DFT results

## K4HgAs2 (R-3m, No. 166)
AM05 results
formation energy: -0.49 eV per atom

## In4ScAlAs2N4 (P3m1, No. 156)
DFT-r2SCAN results
formation energy: -0.31 eV per atom

## RuO2 (P42/mnm, No. 136)
DFT-PBEsol results
formation energy: -1.16 eV per atom
experimental value: formation enthalpy -72.8 kcal/mol, or -1.05 eV/atom (298 K)

## NbAs2 (C2/m, No. 12)
DFT-PBEsol results
formation energy: -0.60 eV per atom

## TiNiSi (F-43m, No. 216)
MACE-MPA-0+D3(BJ) (machine-learned potential) results
formation energy: -0.74 eV per atom

## α-cristobalite GeO2 (P41212, No. 92)
DFT-PBE results
remark: doubtful: it includes the strain energy of another functional's geometry
formation energy: -1.54 eV per atom
experimental value: GeO2 (phase not stated): formation enthalpy -536.8 kJ/mol (298 K)

## Pt4Si3Ge (Pm, No. 6)
r2SCAN+SOC results
remark: doubtful: it includes the strain energy of another functional's geometry
formation energy: -0.60 eV per atom

## ErVO4 (I41/amd)
DFT-r2SCAN results
remark: doubtful: it includes the strain energy of another functional's geometry
formation energy: -3.11 eV per atom